Calculated properties

We ran BEEF-vdW on CrTi₂Te₄ in No. 12 (UUD spin structure) (remark: doubtful) and found that its ΔE relative to the FM-initialised state is 48.60 meV per Cr atom.

We ran rev-vdW-DF2 on IrAsO₂F₆ in No. 65 and found that its volume is 13.5 Å^3/atom.